Computed values

HSE06 band edges on the r2SCAN+rVV10 line-up run on short-circuited ZrB₂/wz-AlN/ZrB₂ heterostructure (Zr-terminated electrodes, all layers (0001)-oriented), 8 cation planes thick, AlB2-type ZrB2 strained to fit the film, abrupt single-domain model (remark: this method missed its lab check) finished: electron barrier (interface that the polarization points away from) = 0.79 eV, electron barrier (interface that the polarization points toward) = 2.93 eV, hole barrier (interface that the polarization points away from) = 4.94 eV, hole barrier (interface that the polarization points toward) = 2.80 eV
rev-vdW-DF2 run on the reaction CH2C(C)CHO* → CH2C(C)CO* + H* on Ru(10-15) finished: C-H distance in the transition state (breaking bond) = 1.52 Å, magnitude of the transition state's imaginary frequency (rigid slab) = 794 cm-1, net Bader charge on the adsorbate in the transition state = -1.36 e, zero-point correction to the forward barrier = -0.16 eV
scalar-relativistic r2SCAN run on K–Tl pair (neutral atoms, isolated), lowest electronic state found, the interaction energy over the bare nuclei's repulsion (remark: not checked against measurements; lacks spin-orbit coupling, which matters here) finished: screening function (1.6 Å apart) = 0.00139, screening function (1.8 Å apart) = 0.000789, screening function (2 Å apart) = 0.000436, screening function (2.2 Å apart) = 0.000228, screening function (2.4 Å apart) = 0.000105, screening function (2.6 Å apart) = 3.56e-05
optB88-vdW//rev-vdW-DF2 run on reaction Al(CH3CH(CH2)CH3)I2* → Al(CH3CH(CH2)CH3)I* + I* on Al-terminated θ-CuAl2(001) (remark: this method puts whole depositions too far uphill) finished: reaction energy (each species adsorbed separately) = 0.12 eV
r2SCAN run on interstitial H near the interface of Hf₀.₅Zr₀.₅O₂/SiO₂ on Si(001), 1.5 Å into the amorphous Hf0.5Zr0.5O2 from interface 3, the second interface of SiO2 with Hf0.5Zr0.5O2, bonded to 1 O at charge +1, bonded to 1 Hf at charge -1 (remark: one site in one model; the same calculation in HSE06 missed its lab check) finished: effective correlation energy U (charge 0) = -2.61 eV
ωB97M-V//PBE0-D3(BJ) run on gas-phase reaction SnH3(SiH3) → SnH2(SiH3) + H finished: bond dissociation enthalpy at 298 K = 309.3 kJ/mol, Gibbs energy of reaction at 298 K and 1 bar = 272 kJ/mol, Gibbs energy of reaction at 500 K and 1 bar = 246 kJ/mol, Gibbs energy of reaction at 700 K and 1 bar = 219 kJ/mol
r2SCAN run on RuAl (space group Pm-3m), free-standing 1.52 nm diameter [110] nanowire, 58 atoms per repeat, as Al29Ru29, 300 K, current along the wire, by projection on atomic spheres (remark: magnetic here, unlike the bulk, perhaps spuriously; functionals differ widely on its moments; the k-mesh may miscount a channel) finished: share of the ballistic conductance (on the undercoordinated atoms) = 55.0 %
PBEsol on r2SCAN geometries run on TiSi2 (space group Fddd), Ga on Si's site (remark: not checked against measurements) finished: solution energy (against bulk Ga and bulk Si) = 0.65 eV
r2SCAN run on Al-doped SiGe (F-43m, 7.3×10²⁰ cm⁻³, 3.12% of Ge sites substituted), ordered alloy, periodic array of neutral dopants, at the undoped r2SCAN lattice, no spin-orbit coupling (remark: not checked against measurements) finished: Fermi level below the valence band edge = 0.283 eV, Fermi level below the conduction band edge = 1.009 eV
r2SCAN on r2SCAN+rVV10 geometries run on amorphous SiO₂ with 4.1 OH groups/nm², C atom (in a molecule with no bond to the surface; bonded to 2 H, O and C; C-O 1.43 Å, C-C 1.51 Å; one of 2 alike) of intact adsorbed (3-aminopropyl)triethoxysilane, coverage 0.69 per nm² (remark: one small patch, and a learned potential made the glass; the surface is metastable, as it has a lower form) finished: Bader charge of C (ground state) = 0.59 e, Bader charge of C (with the core hole, counting its charge) = -0.54 e, adsorbate's gain of Bader electrons with the core hole (which overstates the charge transfer) = 0.04, range of the initial-state C 1s shifts over the like atoms (highest less lowest) = 0.28 eV
PBE0-D3(BJ)//ωB97X-D3(BJ) run on gas-phase dissociation AsH2(SMe) → AsH(SMe) + H (remark: not checked against measurements) finished: bond dissociation energy at 0 K = 2.73 eV
binary-encounter-Bethe (BEB) theory on Hartree-Fock orbitals with an ωB97M-V threshold run on gaseous Mn(OAc), name: (acetato)manganese (remark: not checked against measurements; Hartree-Fock's electronic state may differ from DFT's) finished: total electron-impact ionization cross section at 8 eV = 0.182 Å², total electron-impact ionization cross section at 10 eV = 0.619 Å², total electron-impact ionization cross section at 12 eV = 0.977 Å², total electron-impact ionization cross section at 15 eV = 1.74 Å², total electron-impact ionization cross section at 20 eV = 3.49 Å², total electron-impact ionization cross section at 30 eV = 6.42 Å²